DFT results

Ba2GaTe4 (P21/m) by r²SCAN+SOC (remark: doubtful: the k-mesh, or the interpolation on it, may be too coarse) → electronic DOS in a window of about ±0.4 eV centered on the Fermi energy 0.041 states/eV per atom